Computed values

low-density a-InGaZnO4 model with ρ = 4.75 g·cm⁻³, O atom (neighbours Ga at 1.83 Å (which has 4 O), In at 2.14 Å (6 O), In at 2.14 Å (5 O)), defect-free, quenched sample 2, 1 eV broadening, energy scale calibrated to ZnO's measured peak by r2SCAN with half a core hole (remark: such values missed their lab check; a learned potential made the glass) → oxygen K-edge XAS onset (0.25 Mb cross-section threshold) 531.50 eV, O K-edge XAS centroid (528–548 eV) 538.87 eV, photon energy of the 1st of 3 absorption maxima at the oxygen K edge 533.6 eV, energy of the 2nd of 3 peaks in the O K-edge XANES 539.3 eV, photon energy at the 3rd of 3 O K-edge absorption maxima 543.0 eV